First-principles data

Formula, Space group, System, Theory, Remark, Result
amorphous indium zinc oxide with an atomic In:Zn ratio of 1:5, -, "O atom (bonded to 4 Zn; 2.93 Å from the defect) at an O vacancy (charge 0; the missing O was bonded to 4 Zn; nearest metals Zn at 1.6 Å, Zn at 1.7 Å, Zn at 1.8 Å, Zn at 2.5 Å and In at 3.0 Å)", r2SCAN, not checked against measurements; a learned potential made the glass; it may ionize in a larger cell; with the core hole its sign may differ, "ΔE_B(O 1s, initial state) with respect to the pristine-film O average 0.43 eV; O 1s BE shift (initial state only, same atom, defective minus pristine) 0.10 eV"
SiO2/Si3N4 interface, -, N atom (bonded to 1 H at 1.03 Å and 3 Si at 1.81 to 2.06 Å; 4.8 Å from the defect's centre; 3.2 Å into the amorphous Si3N4 from the other interface) at an N vacancy (charge +1; 5.8 Å into the amorphous Si3N4 from the interface) in a stack, PBEsol ΔSCF on HSE06 geometries, atoms' shifts narrowly missed their lab check; one small model of the interface; atoms move off their sites; a lower structure may be missing, N 1s XPS peak shift toward higher binding energy from the average position inside the amorphous Si3N4 before the defect is introduced 2.30 eV; initial-state N 1s CLS vs. the mean line of the defect-free a-Si3N4 interior 2.45 eV; final-state relaxation component of the nitrogen 1s photoemission shift from the average line inside the amorphous Si3N4 before the defect is introduced -0.15 eV
4H-silicon carbide, -, "substitutional gadolinium on the carbon site (Gd_C), 4H phase, Gd displaced from the quasi-cubic C site on relaxation, +2 charge state with 1 unpaired spin, 1×10²⁰ defects per cm³, without phonon-electron scattering", PBEsol (partly with r2SCAN force constants) + T-matrix and Boltzmann transport, "the same calculation in r2SCAN missed its lab check on dopants that give free carriers; the defect's scattering is probably a little low; leaves out scattering by the defect's spin or reorientation; from a small supercell, whose images affect the defect strongly; rough, as its distortion may be an artifact of one k-point", mean defect-induced phonon scattering rate at 2 THz 31 ns⁻¹; mean defect-induced phonon scattering rate at 3 THz 93 ns⁻¹; mean defect-induced phonon scattering rate at 4 THz 230 ns⁻¹; mean defect-induced phonon scattering rate at 6 THz 130 ns⁻¹; mean defect-induced phonon scattering rate at 8 THz 240 ns⁻¹; mean defect-induced phonon scattering rate at 12 THz 240 ns⁻¹
quartz (silica), "P3_221, #154", "nitrogen–hafnium complex (N_O–Hf_Si), charge +1, spin 1, about C1 symmetry, nucleus: O with 2 Si at 1.59 to 1.62 Å, 2.72 Å from the atom with the most spin", r2SCAN on HSE06 geometries, -, ¹⁷O quadrupole coupling constant -4.95 MHz; spin density integrated over the atom's Voronoi cell 0.038 electrons
Pd atom adsorbed on the surface of a freestanding 1T-HfSe2 monolayer, -, -, HSE06, "such sites, shapes and spins missed their lab check", "Bader net charge on palladium in charge state +1 0.16 e; M_tot (spin only, q = 0) 0.0 μ_B; Pd–Se bond length to the nearest neighbor (q = 0) 2.46 Å; height of the Pd atom above the outermost atomic plane (q = 0) 0.55 Å; Bader net charge on palladium in charge state 0 -0.20 e"
the aqueous cleavage of the W-O bond of WO2(OH)-OWO2OH (a cluster model of WO3) by H2PO4⁻, -, "3 further explicit waters, etchant at 1 mol/L, a path on which the metal first binds the new group", PBE0-D3(BJ)/SMD//B3LYP-D4, "this method missed its lab check; the change with temperature is unreliable; the metal has fewer neighbors than in many solids, so may react far more easily than its film; the metal may hold too few waters; ωB97M-V's barriers on metals are below measured ones; forms with a further bridge, which can be much lower, were left out", log10 of the pseudo-first-order Eyring rate constant per bond in s⁻¹ at 80 °C and 1 mol/L etchant 5.1; log10 of the pseudo-first-order Eyring rate constant per bond in s⁻¹ at 160 °C and 1 mol/L etchant 6.7
non-crystalline In–Ga–Zn oxide with [In]:[Ga]:[Zn] = 2:1:2, -, "Zn atom (neighbours O at 1.92, 2.00 and 2.02 Å; H at 1.63 Å; nearest metal In at 3.05 Å; 1.63 Å from the defect) at an O vacancy holding one H (charge +1; as H on metal; the missing O was bonded to 3 In and 1 Zn; nearest metals In at 1.8 Å, Zn at 2.0 Å, In at 2.2 Å, Ga at 3.5 Å and Zn at 3.7 Å)", r2SCAN, such values missed their lab check; a learned potential made the glass; includes a lasting rearrangement of the glass, ⁶⁷Zn quadrupolar coupling constant C_Q 17.6 MHz; η_Q 0.75
gaseous BMe2(OCH2CF3), -, "name: dimethyl(2,2,2-trifluoroethoxy)borane", G0W0@ωB97X-D3(BJ)//ωB97X-D3(BJ), not checked against measurements, "ionization energy of occupied level 23, counted from the highest, degenerate levels grouped 38.3 eV; ionization energy of occupied level 24, counted from the highest, degenerate levels grouped 41.0 eV"
monoclinic hafnium oxide, -, "strontium–silicon complex (Sr_Hf–Si_Hf), charge -1, spin 1/2, about C1 symmetry, nucleus: O with 3 Hf at 2.05 to 2.12 Å, 2.68 Å from the atom with the most spin", r2SCAN on HSE06 geometries, this charge is never the stable one, ¹⁷O quadrupole coupling constant -0.58 MHz; spin density integrated over the atom's Voronoi cell 0.021 electrons
V2AlC, P63/mmc, W on V's site, r2SCAN, -, atomic magnetic moment of tungsten 0 μ_B; relaxation volume ΔV_rel 3.1 Å^3; minimum W-C distance 2.07 Å
surface reaction SiH3SiH2* → SiH3* + SiH2* on the Si termination of HfSi(210) indexed with b < c < a, -, -, optB88-vdW//rev-vdW-DF2, not checked against measurements; an adsorbate has partly split, reaction energy at infinite separation of the adsorbed species 0.19 eV
gas-phase protolysis Sc(Me-amd)Cp2 + N2H4 → Sc(NH2NH)Cp2 + HMe-amd, -, "HMe-amd: N,N'-dimethylacetamidine, Me-amd: N,N'-dimethylacetamidinate", transition-state theory with Eckart tunneling on ωB97M-V//ωB97X-D3(BJ), "this method missed its lab check on rates; overstated, as the saddle lies below the reactants", log10 of the bimolecular rate constant in cm³/(molecule·s) at 100 °C (high-pressure limit) -18.3; log10 of the bimolecular rate constant in cm³/(molecule·s) at 200 °C (high-pressure limit) -16.2; log10 of the bimolecular rate constant in cm³/(molecule·s) at 300 °C (high-pressure limit) -15.6; log10 of the bimolecular rate constant in cm³/(molecule·s) at 400 °C (high-pressure limit) -15.5
O vacancy with added NH near the interface of Al2O3 on GaN(0001), -, "GaN(0001)/a-Al2O3, Ga face, interface 1, distance 0.8 Å into a-Al2O3", HISS, one site in one model; shallow levels aren't counted, stable charge state at the VBM of GaN 1 e; stable charge state for the Fermi level at the GaN conduction band minimum 0.00 e
nickel monoaluminide, "Pm-3m, #221", "random distribution of Zn on the Al sublattice, 24% of Al sites, equivalent to 11.8 per 100 total lattice sites", PBEsol, -, closest Zn···Zn contact 2.82 Å; closest Zn···Al contact 2.82 Å; closest Zn···Ni contact 2.46 Å; closest Al···Al contact 2.84 Å; closest Al···Ni contact 2.44 Å; closest Ni···Ni contact 2.78 Å
bond scission in Al(C2H5)3* giving Al(C2H5)2* and C2H5* on the Al-terminated (110) facet of Al3Ti bearing 17.1 Al adatoms per nm², -, periodic surface cell of 1.4 square nanometres, harmonic transition-state theory on rev-vdW-DF2, "this method missed its lab check on clean surfaces' barriers; the surface itself rearranges; may be too fast, as any rise to the separated fragments isn't counted", "log10(k_1/s⁻¹), forward step, T = 200 °C 10.8; log10(k_1/s⁻¹), forward step, T = 300 °C 11.1; log10(k_1/s⁻¹), forward step, T = 400 °C 11.4; log10 of the reactive uptake coefficient per gas-surface collision at T = 300 °C 0.0"
Li on Zr's site in amorphous Ni50Zr50, -, mean over sites, PBEsol on r2SCAN geometries, the same calculation in r2SCAN missed its lab check; a learned potential made the glass; only 1 site gave a value; sites were chosen for an easy hop of the host's atom, activation energy of the vacancy hop relative to that of Zr itself (difference in barriers minus vacancy binding) 0.05 eV
luzonite Ga0.75Al0.25As, -, "substitutional magnesium on the aluminum site (Mg_Al), ordered alloy", r2SCAN, -, magnesium Bader net charge at a total defect charge of -1 1.59 e
thallium-doped SiGe (F-43m) with a dopant concentration of 3.7×10²⁰ atoms/cm³ (1.56% of the silicon replaced), -, "chemically ordered alloy, periodic neutral impurities, r2SCAN lattice of the undoped host, spin-orbit coupling neglected", r2SCAN, not checked against measurements, Fermi level position below the VBM in a rigid-band model of the undoped host with the same number of holes 0.190 eV; DOS(E_F) of the pristine host under equivalent rigid-band hole doping 3e+21 per eV per cm³
Re, P63/mmc, "Sn migration by the vacancy mechanism, on Re's site, paired with a vacancy of Re", optB86b-vdW on r2SCAN geometries, the same calculation in r2SCAN missed its lab check on differences between solutes, Q with thermal equilibrium vacancies 4.73 eV; activation energy of diffusion at a fixed vacancy concentration 1.40 eV
amorphous form of InGaZnO4, -, "O atom (bonded to 2 In and 1 Ga; 3.84 Å from the defect) at interstitial H (charge +1; as a hydroxyl; nearest metals Ga at 2.6 Å, In at 2.7 Å, In at 2.7 Å, Ga at 3.0 Å and Zn at 3.4 Å)", r2SCAN, "not checked against measurements; a learned potential made the glass; includes a lasting rearrangement of the glass; without the cell's charged background, about 0.2 eV higher per unit of positive charge; with the core hole its sign may differ", "ΔE_B(O 1s, initial state) with respect to the pristine-film O average -0.14 eV; O 1s BE shift (initial state only, same atom, defective minus pristine) -0.09 eV"
titanium carbide, "Fm-3m, #225", interstitial antimony diffusion, RPBE on r2SCAN geometries, not checked against measurements, "migration barrier in all three dimensions 4.84 eV; solution energy at the highest saddle point, relative to bulk Sb 13.86 eV; energy of the true interstitial relative to the lowest-energy configuration, in which it occupies a host site 3.73 eV; interstitial migration energy E_m along a path that never takes a substitutional site 1.12 eV"
non-crystalline In–Ga–Zn oxide with [In]:[Ga]:[Zn] = 2:3:1, -, "O atom (bonded to 3 In and 1 Ga; 3.80 Å from the defect) at interstitial H (charge -1; as H on metal; nearest metals In at 1.8 Å, Ga at 1.9 Å, In at 2.5 Å, Zn at 2.6 Å and In at 3.2 Å)", HSE06 on r2SCAN geometries, such values missed their lab check; a learned potential made the glass; usually not the lowest form at this charge, nuclear quadrupole coupling constant C_Q of ¹⁷O 2.68 MHz
amorphous In-Ga-Zn oxide (In:Ga:Zn = 3:2:1), -, "Ga atom (bonded to 4 O; 3.33 Å from the defect) at interstitial H (charge +1; as a hydroxyl; nearest metals In at 2.5 Å, In at 2.5 Å, In at 2.6 Å, In at 3.1 Å and Ga at 3.3 Å)", LAK on r2SCAN geometries, such values missed their lab check; a learned potential made the glass, NQCC C_Q for Ga-71 22.9 MHz
wurtzite zinc oxide, -, "substitutional lead on the zinc site (Pb_Zn), defect charge q = 0, orientation-averaged", HSE06 (partly with r2SCAN force constants) + T-matrix and Boltzmann transport, the same calculation in r2SCAN missed its lab check, "κ_ph (T = 300 K, n_def = 1 × 10¹⁷ cm⁻³) 53.9 W/m-K; k_L (300 K, defect conc. 1e18 cm⁻³) 52.0 W/m-K; 300 K lattice thermal conductivity at a defect density of 1E19 cm-3 44.2 W/m-K; κ_ph (T = 300 K, N_def = 1 × 10²⁰ cm⁻³) 26.9 W/m-K; phonon heat conductivity for 1 × 10²¹ defects per cubic centimeter at 300 K 9.59 W/m-K"
"a-Al2O3 surface, no adsorbates", -, "ligand transfer O* + BBr3 → O-BBr2* + Br*, which hands Br to a top Al atom (originally bonded to 3 O), in-plane supercell area: 1.11 nm2", r2SCAN+rVV10, not checked against measurements; no saddle was found; one patch of a glass that a learned potential made; the barrier from the intact adsorbed state is unknown, ΔE‡ relative to the initial state 0.00 eV
cubic gallium antimonide, -, substitutional lead on the gallium site (Pb_Ga), G₀W₀@r2SCAN + r2SCAN+rVV10 relaxation energies, "an unsure finite-size correction; spin-orbit coupling matters here, and is left out; not converged with the cell's size; not checked against measurements", transition level ε(+1/0) measured from the VBM 0.88 eV
unsupported (112) nanosheet comprising 8 cationic layers of t-Hf0.5Zr0.5O2 (P42/nmc), -, "Miller indices referred to a 3.6 × 3.6 × 5.2 Å cell, alternating Hf and Zr planes, 5 H2O adsorbed per 37 Å² cell on each surface", r2SCAN+rVV10, not checked against measurements; it may have no barrier to the lower form; only metastable, energy measured from the monoclinic (P21/c) bulk and a reservoir of free H2O at 0 K -155.0 meV per cation; relative energy (vs. this slab's lowest-energy structure found) 78 meV per cation
ZrCl4⁺ + H2O + 2e⁻ channel in electron ionization of gas-phase ZrCl4(OH2), -, -, CCSD(T)//ωB97X-D3(BJ), not checked against measurements, thermodynamic threshold energy at 0 K 12.02 eV
Ga-doped monoclinic ZrO2 (P21/c) with Ga on 6.25% of cation sites and charge-compensating vacancies on 1.56% of O sites, -, "film constrained in plane to the (001) net of the polar phase, biaxially strained by -2%, own lowest-energy orientation, alloy modeled by one Zr30Ga2O63 SQS", HSE06 on r2SCAN+rVV10 geometries, not checked against measurements, "energy difference from the polar Pca2_1 film, E − E_film(Pca2_1) -45.1 meV per formula unit"
amorphous In-Ga oxide (In:Ga = 1:1), -, "O atom (bonded to 2 In and 1 Ga at 1.85 to 2.10 Å), defect-free, quenched sample 7", LAK on r2SCAN geometries, such values missed their lab check; a learned potential made the glass, nuclear quadrupole coupling constant C_Q of ¹⁷O 3.67 MHz
dissociation of adsorbed RhCl(CO)2 into adsorbed Rh(CO)2 and Cl on B-precovered Rh(211) (10.3 B atoms per nm²), -, periodic surface cell of 1.07 square nanometres, harmonic transition-state theory on rev-vdW-DF2, "this method missed its lab check on clean surfaces' barriers; it may split as it lands; may be too fast, as any rise to the separated fragments isn't counted", "log10(k_1/s⁻¹), forward step, T = 200 °C 9.2; log10(k_1/s⁻¹), forward step, T = 300 °C 9.8; log10(k_1/s⁻¹), forward step, T = 400 °C 10.2"
bare TiN(100), -, "N atom (in NH2; bonded to 2 H, and to Ti of the surface) of the adsorbed product of the step NH3 → NH2* + H* (NH3 dissociates at a bond to H), coverage 0.86 per nm²", r2SCAN ΔSCF on r2SCAN+rVV10 geometries, not checked against measurements; the program warned about the relaxation's electronic state; the product may have lower forms, "XPS chemical shift of N 1s vs. N bonded to 3 H in NH3(g) (adsorbate-free surface work function added) -5.43 eV; N 1s binding-energy shift excluding final-state relaxation, with the pre-adsorption surface work function added (reference: N bonded to 3 H in gas-phase NH3) -1.32 eV; final-state (FS) term of the N 1s CLS (ref. N bound to 3 H in NH3 gas, adsorbate-free surface WF added) -4.11 eV"